Calculated properties

With optB86b-vdW on r2SCAN geometries, we obtain for Na impurity in Mo2C in No. 60 (Δμ_i ≤ 0 and vacancy E_f ≥ 0 as the only bounds on the rich limits, no limits from other compounds) (remark: not checked against measurements) a Mo-rich equilibrium activation enthalpy of interstitial diffusion, with its most stable site as the zero of energy of 4.63 eV and a C-rich equilibrium activation enthalpy of interstitial diffusion, with its most stable site as the zero of energy of 4.91 eV. Calculations on O_i near the Al2O3/GaAs(001) interface with Ga termination (6.2 Å into the amorphous Al2O3 from interface 1, the upper cation-terminated (001) face of GaAs against Al2O3, bonded to 1 Al + 1 O at charge 0, bonded to 3 Al at charge -2) with HSE06 (remark: one site in one model; shallow levels aren't counted; the defect moves or rebonds away from this site; its depth differs with its charge) yield a charge state stable throughout the band gap of GaAs of -2 e.